pristine (-111) facet of m-ZrO2, C atom (in CF; bonded to F, and to O and Zr of the surface) of reacted CF2 (split into CF (on O and Zr) and F (on Zr)), θ = 0.75 nm⁻² by PBEsol ΔSCF on r2SCAN+rVV10 geometries (remark: its lab check passed, but had no case like this; other products may be lower; less sure, as electrons probably drifted into a level that the hole pulls down) -> C 1s core-level binding energy (CLBE, from the surface's pre-adsorption vacuum level, aligned to one measured peak) 293.31 eV
zinc-blende InP [F-43m], Se on P's site next to a vacancy of In, charge -1, spin 1/2, about Cs symmetry, nucleus: In with 4 P at 2.53 to 2.60 Å, 6.39 Å from the atom with the most spin, mean of 2 alike by r2SCAN on HSE06 geometries (remark: the isotropic part lacks core polarization; in a test radical the isotropic part was over 25% off the all-electron value) -> isotropic hyperfine coupling constant a_iso for ¹¹⁵In 32.1 MHz, anisotropic ¹¹⁵In hyperfine interaction constant b (A∥ = a + 2b) 4.27 MHz
CH3OH adsorbed on Cl-precovered Ru(0001) with 5.9 Cl atoms per nm², 1.02 nm² surface supercell by rev-vdW-DF2 -> net adsorbate charge (Bader partitioning of the electron density) 0.07 e, ΔΦ_ads -0.51 eV, highest harmonic wavenumber of the adsorbate 3471 cm^-1
zinc-blende GaP [F-43m], Cd on Ga's site next to a vacancy of P, charge +1, spin 1/2, about Cs symmetry, nucleus: P with 4 Ga at 2.36 to 2.37 Å, 5.8 Å from the atom with the most spin, mean of 2 alike by PBEsol on HSE06 geometries (remark: this charge is never the stable one; the isotropic part lacks core polarization; in a test radical the isotropic part was over 25% off the all-electron value) -> ³¹P Fermi contact hyperfine constant 15.6 MHz, anisotropic part of the ³¹P hyperfine tensor, (A∥ − a_iso)/2 1.79 MHz
one-layer CuAlP2S6 sheet adopting the CuInP2S6 structure, antipolar configuration, cell rows with alternating polarization, in-plane lattice fixed to the polar form by DFT-LDA (remark: not checked against measurements) -> total energy referenced to the polar configuration -83.1 meV per 10-atom cell
bare (100) face of diamond, reconstructed 2×1 with symmetric dimers, Si atom (in C4H12NSi; bonded to N and 2 C, and to C of the surface) of reacted SiMe3(NMe2) (split into C4H12NSi (on C) and CH3 (on C)), θ = 0.99 nm⁻² by PBEsol ΔSCF on r2SCAN+rVV10 geometries (remark: not checked against measurements; other products may be lower) -> binding-energy shift ΔEB of the Si 2p3/2 level from that of Si bound to N and 3 C in gaseous (CH3)3SiN(CH3)2 0.51 eV
amorphous InGaZnO_x (In/Ga/Zn molar ratio 3/1/1), In atom (bonded to 6 O; to 5 O without the defect; 2.63 Å from the defect) at interstitial H (charge -1; as a hydroxyl; nearest metals In at 2.6 Å, Zn at 2.8 Å, In at 2.8 Å, In at 2.9 Å and In at 3.0 Å) by r2SCAN meta-GGA (remark: not checked against measurements; a learned potential made the glass; it may ionize in a larger cell; metals trap two of the electrons, and in HSE06 such forms are almost never as stable as charge +1; includes a lasting rearrangement of the glass; without the cell's charged background, about 0.2 eV higher per unit of positive charge; with the core hole its sign may differ) -> ΔEB(In 1s, initial state) with respect to the pristine-film In average 0.28 eV, defect-induced initial-state shift in the In 1s binding energy of the same atom -0.04 eV
(chd)Ir* + O* -> (cyclo[CH2CHCHCHCHCH])Ir* + OH* on iridium(100), chd: 1,3-cyclohexadiene by rev-vdW-DF2 (remark: this method missed its lab check) -> activation barrier from reactants adsorbed at infinite separation 0.85 eV
amorphous InGaZnO4 surface with 6.9 OH groups per square nanometer, reaction O-H* + Zr(NEtMe)4 → O-Zr(NEtMe)3* + HNEtMe (first ligand exchange), 1.16 nm² surface cell by RPBE//r2SCAN+rVV10 (remark: not checked against measurements; one patch of a glass that a learned potential made) -> E(separated products) − E(separated reactants) at the best site found -0.45 eV
bare (0001) surface of β-Si3N4, etch step SF6(g) → F (on 1 Si) + SF5 (on 1 N and 1 Si) (SF6 breaking its S-F bond), 1.50 nm² supercell by r2SCAN+rVV10 (remark: the surface is metastable, as it has a lower form) -> pre-reaction highest occupied energy level of the slab with respect to vacuum -6.21 eV, E_LUMO (slab, before reaction, vs. vacuum) -3.34 eV, slab HOMO energy vs. vacuum after reaction, with any gas-phase product removed -5.96 eV, vacuum-referenced energy of the slab's lowest unoccupied state after reaction and desorption of any volatile product -4.94 eV
Si replacing C near the SiO2/4H-SiC interfaces on both polar faces (model 3), within the 4H-SiC layer, 0.7 Å from its Si-polar (0001) face adjoining SiO2 at interface 1, site bonded to 4 Si by HSE06 hybrid DFT (remark: one site in one model; a metastable level; this method missed its lab check) -> defect level (+2/+1) above EV of 4H-SiC 0.09 eV, (+2/+1) level below EC of 4H-SiC 3.05 eV, (+2/+1) charge transition level above the VBM of amorphous SiO2 2.60 eV, (+2/+1) charge transition level below the CBM of amorphous SiO2 4.87 eV, defect level (+1/0) above EV of 4H-SiC 0.00 eV, (+1/0) level below EC of 4H-SiC 3.14 eV
MoI4 adsorbed on Si-terminated Mo3Si(110) precovered with 14.8 H per nm², 1.35 nm² cell by rev-vdW-DF2 (remark: this method missed its lab check on clean surfaces; the layer rearranges into a higher form than its reference, and a lower one may exist; an adsorbed state may be short-lived; it may split as it lands) -> adsorption energy difference from the bare surface (positive if weaker) 0.75 eV
bare C54-TiSi2(001), surface Si atom (bonded to 2 Si and 2 Ti, and to C of the adsorbate; level with the adsorbate-free surface's top heavy atom; one of 2 alike) beside reacted CF (split into C (on Si and Ti) and F (on Ti)), coverage 0.64 per nm² by r2SCAN ΔSCF on r2SCAN+rVV10 geometries (remark: its lab check passed, but had no case like this; the thin slab distorts; the surface is metastable, as it has a lower form; other products may be lower) -> EB(Si 2p3/2) (EF = 0, calibrated to one experimental line) 99.62 eV, Si 2p3/2 relative binding energy (substrate line set to zero) 0.65 eV, initial-state component of the Si 2p3/2 binding energy shift with respect to the substrate line 0.54 eV, Si 2p3/2 XPS shift due to final-state effects, measured from the substrate's own peak 0.11 eV
the aqueous cleavage of the Si-Ge bond of Si(GeH3)2(OH)-GeH3 (a cluster model of SiGe) by water (helped by H3PO4), 3 further explicit waters, etchant at 1 mol/L, direct path with no adduct by B3LYP-D4/C-PCM (remark: this method missed its lab check; ωB97M-V's barriers for Ge and SiGe are far above those from measured etch rates) -> free energy rise between the two structures that determine the ωB97M-V barrier (25 °C) 103.7 kJ mol⁻¹
beta-Ga2O3, defect pair of a Ga monovacancy and an In atom occupying a Ga lattice site (V_{Ga}–In_{Ga}), charge -2, spin 1/2, on the Ga site with 4 O at a mean 1.84 Å and the Ga site with 6 O at a mean 2.00 Å, about Cs symmetry, nucleus: In with 6 O at 2.08 to 2.23 Å, part of the defect, 6.8 Å from the atom with the most spin by r2SCAN on HSE06 geometries (remark: the isotropic part lacks core polarization) -> isotropic hyperfine coupling constant a_iso for ¹¹⁵In -0.70 MHz, anisotropic ¹¹⁵In hyperfine interaction constant b (A∥ = a + 2b) 0.05 MHz
a-InGaO (In:Ga = 1:5), O atom (bonded to 1 In and 2 Ga; 3.90 Å from the defect) at an O vacancy with two H 4.0 and 5.8 Å away (charge +2; as one H on metal and a hydroxyl; the missing O was bonded to 3 Ga; the metals nearest to the vacant site are Ga at 2.1 Å, Ga at 2.2 Å, Ga at 2.6 Å, Ga at 2.8 Å and Ga at 3.0 Å) by HSE06 on r2SCAN geometries (remark: such values missed their lab check; a learned potential made the glass; includes a lasting rearrangement of the glass) -> ¹⁷O quadrupolar coupling constant C_Q 6.55 MHz
silanol-terminated SiO2 (α-cristobalite, (101) face) with 4.9 single ≡Si–OH sites per nm², C atom (in C10H10O3Sc; bonded to H, 2 C and Sc; C-C 1.41 to 1.42 Å, C-Sc 2.45 Å; one of 5 alike) of the adsorbed product of the step O-Sc(C5H5)2* + O3 → O-Sc(C5H5)(C5H5O3)* (earlier: ScCp3 binds at O-H and loses Cp as CpH), θ = 0.61 nm⁻² by r2SCAN ΔSCF on r2SCAN+rVV10 geometries (remark: its lab check passed, but had no case like this; the product may have lower forms) -> C 1s core-level binding energy (CLBE, from the surface's pre-adsorption vacuum level, aligned to one measured peak) 289.75 eV
native O atom near the a-Al2O3/SnO(001) interface, 3.8 Å into the amorphous Al2O3 from interface 2, total charge +1, reaction: O-H → H on another O, sought towards the channel's middle by r2SCAN+rVV10 (remark: one path at one site in one model; only H's modes are counted; not checked against measurements) -> zero-point vibrational energy (ZPVE) correction to the forward barrier height, with H -0.122 eV, zero-point vibrational energy (ZPVE) correction to the forward barrier height, deuterium case -0.086 eV, change in reverse barrier height due to zero-point energy, H case -0.121 eV, ΔZPE of the reverse barrier with deuterium -0.086 eV, ZPE correction to ΔE_rxn with ordinary hydrogen (protium) -0.001 eV, ΔE_ZPE (reaction, D) -0.001 eV
amorphous In-Zn oxide (In:Zn = 1:2), O atom (bonded to 2 In and 2 Zn; 2.95 Å from the defect) at an O vacancy (charge +2; the missing O was bonded to 2 In and 2 Zn; nearest metals Zn at 2.2 Å, In at 2.5 Å, Zn at 2.6 Å, In at 2.6 Å and Zn at 3.3 Å) by r2SCAN meta-GGA (remark: not checked against measurements; a learned potential made the glass; without the cell's charged background, about 0.2 eV higher per unit of positive charge; with the core hole its sign may differ) -> ΔEB(O 1s, initial state) with respect to the pristine-film O average 0.15 eV, defect-induced initial-state shift in the O 1s binding energy of the same atom 0.25 eV
splitting of YF2(H2O)-OY(OH)2(H2O) (Y2O3 model cluster) at the Y–O bond by H2O2 (its O–O bond remaining unbroken) under aqueous conditions, 3 further explicit waters, etchant at 1 mol/L, a second alternative to the lowest path found, a path on which the metal first binds the new group by LC-ωPBE-D3(BJ)/SMD//B3LYP-D4 (remark: this method missed its lab check; the metal has fewer neighbors than in many solids, so may react far more easily than its film; the metal may hold too few waters; ωB97M-V's barriers on metals are below measured ones; forms with a further bridge, which can be much lower, were left out) -> Gibbs free energy barrier at 25 °C (largest rise from the reactants or any preceding minimum) 42.0 kJ mol⁻¹
binding of the C5HF6O2⁻ anion to [Cu(H2O)6]²⁺ yielding [Cu(C5HF6O2)(H2O)4]⁺ + 2 H2O in water, ligand, in any protonation state: hexafluoroacetylacetonate by ωB97M-V/SMD//B3LYP-D4 with 12 explicit outer waters (remark: this method missed its lab check; the method's mean absolute error on like measurements is 2.5 log units) -> log10 K_assoc at T = 25 °C 5.8, standard Gibbs free energy of reaction at 25 °C -32.9 kJ mol⁻¹
HCN(ads) → CH(ads) + N(ads) on tetragonal MoSi2(110) (Mo/Si termination) by optB88-vdW//rev-vdW-DF2 (remark: not checked against measurements) -> reaction energy for separately adsorbed reactants and products -1.26 eV
N2OSi2 [Cmc21], defect pair of a N antisite on the O site and a B atom occupying a Si lattice site (N_{O}–B_{Si}), charge -1, spin 1/2, about C1 symmetry, nucleus: N with 1 B at 1.60 Å and 2 Si at 1.71 Å, 2.52 Å from the atom with the most spin by HSE06 hybrid DFT -> PAW-sphere p spin population of the atom 0.026 electrons
Cu [Fm-3m], substitutional-interstitial V-C pair (V on the Cu site), 108-site cell, d_pair = 1.83 Å, 4 host neighbors in common, CN(C–Cu) = 5 by r2SCAN meta-GGA (remark: not checked against measurements) -> binding energy (positive for attraction) 0.994 eV